{"formula": "B1 scandium monoantimonide", "xc": "the Boltzmann equation for a metal (r2SCAN, scaled by Ziman's formula, with PBEsol's spin-orbit correction)", "Ziman resistivity ρe-ph at T = 77 K (r²SCAN plus SOC correction, if any) [uOhm cm]": 2.36}
{"formula": "ThTl3", "sg": "Pm-3m", "xc": "the Boltzmann equation for a metal (r2SCAN, scaled by Ziman's formula, with PBEsol's spin-orbit correction)", "Ziman resistivity ρe-ph at T = 77 K (r²SCAN plus SOC correction, if any) [uOhm cm]": 5.38}
{"formula": "monoclinic Ba₃Cu₄Sb₄", "sg": "#12", "xc": "the Boltzmann equation for a metal (r2SCAN, scaled by Ziman's formula, with PBEsol's spin-orbit correction)", "Ziman resistivity ρe-ph at T = 77 K (r²SCAN plus SOC correction, if any) [uOhm cm]": 23.80}
{"formula": "tetragonal Zr₃Te₂", "sg": "#139", "xc": "the Boltzmann equation for a metal (r2SCAN, scaled by Ziman's formula, with PBEsol's spin-orbit correction)", "Ziman resistivity ρe-ph at T = 77 K (r²SCAN plus SOC correction, if any) [uOhm cm]": 9.79}
{"formula": "tetragonal Ta₂Mo", "sg": "#139", "xc": "the Boltzmann equation for a metal (r2SCAN, scaled by Ziman's formula, with PBEsol's spin-orbit correction)", "Ziman resistivity ρe-ph at T = 77 K (r²SCAN plus SOC correction, if any) [uOhm cm]": 2.21}
{"formula": "orthorhombic SrPtCd", "sg": "#62", "xc": "the Boltzmann equation for a metal (r2SCAN, scaled by Ziman's formula, with PBEsol's spin-orbit correction)", "Ziman resistivity ρe-ph at T = 77 K (r²SCAN plus SOC correction, if any) [uOhm cm]": 3.76}
{"formula": "tetragonal YPd₅Sn", "sg": "#123", "xc": "the Boltzmann equation for a metal (r2SCAN, scaled by Ziman's formula, with PBEsol's spin-orbit correction)", "Ziman resistivity ρe-ph at T = 77 K (r²SCAN plus SOC correction, if any) [uOhm cm]": 1.37}
{"formula": "Sc5OsZn4", "sg": "R-3m", "case": "spin-orbit: if heavy", "xc": "the Boltzmann equation for a metal (r2SCAN, scaled by Ziman's formula, with PBEsol's spin-orbit correction)", "Ziman resistivity ρe-ph at T = 77 K (r²SCAN plus SOC correction, if any) [uOhm cm]": 4.70}